Calculated properties

r2SCAN + T-matrix and Boltzmann transport run on β-Ga2O3 in C2/m, Mn_{Ga}, Ga octahedral site, q=+1, 3 unpaired spins, no phonon scattering by free carriers, 1E20 cm-3 (remark: this method missed its lab check on dopants that give free carriers; leaves out scattering by the defect's spin or reorientation; the longest shear waves are probably too slow) finished: mean inverse phonon lifetime at 1 THz from the defect mass difference alone = 0.0036 ns⁻¹
r2SCAN + T-matrix and Boltzmann transport run on cubic BAs, Y_{B}, charge state +2, off-center Y, free-carrier scattering neglected, defect concentration 1×10²⁰ cm⁻³ (remark: this method missed its lab check on dopants that give free carriers; rough, as its electronic state depends on the k-points; sensitive to a small gap between the defect's levels) finished: mean inverse phonon lifetime at 1.5 THz from the defect mass difference alone = 0.29 ns⁻¹, mean inverse phonon lifetime at 2 THz from the defect mass difference alone = 1.1 ns⁻¹, mean inverse phonon lifetime at 3 THz from the defect mass difference alone = 11 ns⁻¹, mean inverse phonon lifetime at 4 THz from the defect mass difference alone = 78 ns⁻¹, mean inverse phonon lifetime at 6 THz from the defect mass difference alone = 30 ns⁻¹, mean inverse phonon lifetime at 8 THz from the defect mass difference alone = 28 ns⁻¹
r2SCAN + T-matrix and Boltzmann transport run on periclase (MgO), Sb_{Mg}, [defect] = 1×10²⁰ cm⁻³, q = -1, ignoring scattering from mobile carriers (remark: this method missed its lab check on dopants that give free carriers) finished: mean inverse phonon lifetime at 2 THz from the defect mass difference alone = 2.4 ns⁻¹, mean inverse phonon lifetime at 3 THz from the defect mass difference alone = 32 ns⁻¹, mean inverse phonon lifetime at 4 THz from the defect mass difference alone = 400 ns⁻¹, mean inverse phonon lifetime at 6 THz from the defect mass difference alone = 68 ns⁻¹, mean inverse phonon lifetime at 8 THz from the defect mass difference alone = 29 ns⁻¹, mean inverse phonon lifetime at 12 THz from the defect mass difference alone = 21 ns⁻¹
r2SCAN + T-matrix and Boltzmann transport run on cubic diamond (C), Ba_{C}, 1 × 10^20 defects per cm^3, each with charge +2 and 2 unpaired electrons, no phonon scattering by free carriers (remark: this method missed its lab check on dopants that give free carriers; leaves out scattering by the defect's spin or reorientation) finished: mean inverse phonon lifetime at 4 THz from the defect mass difference alone = 9.7 ns⁻¹, mean inverse phonon lifetime at 6 THz from the defect mass difference alone = 270 ns⁻¹, mean inverse phonon lifetime at 8 THz from the defect mass difference alone = 640 ns⁻¹, mean inverse phonon lifetime at 12 THz from the defect mass difference alone = 92 ns⁻¹, mean inverse phonon lifetime at 16 THz from the defect mass difference alone = 58 ns⁻¹, mean inverse phonon lifetime at 24 THz from the defect mass difference alone = 76 ns⁻¹
PBEsol (partly with r2SCAN force constants) + T-matrix and Boltzmann transport run on zinc-blende GaSb in F-43m, Co_{Ga}, 1 × 10^20 defects per cm^3, each with charge -1 and 3 unpaired electrons, no phonon scattering by free carriers (remark: the same calculation in r2SCAN missed its lab check on dopants that give free carriers; leaves out scattering by the defect's spin or reorientation; the host's gap nearly or wholly closes in this functional) finished: mean inverse phonon lifetime at 0.5 THz from the defect mass difference alone = 0.00056 ns⁻¹, mean inverse phonon lifetime at 1 THz from the defect mass difference alone = 0.015 ns⁻¹, mean inverse phonon lifetime at 1.5 THz from the defect mass difference alone = 0.32 ns⁻¹, mean inverse phonon lifetime at 2 THz from the defect mass difference alone = 0.47 ns⁻¹, mean inverse phonon lifetime at 3 THz from the defect mass difference alone = 0.071 ns⁻¹